First-principles data

According to r2SCAN+U, NiYCsF6 (F-43m) has a ΔH_f of -3.37 eV atom⁻¹.
According to r2SCAN, NbLiB3H (Cm) (no spin) has a calculated bandgap of 0.00 eV.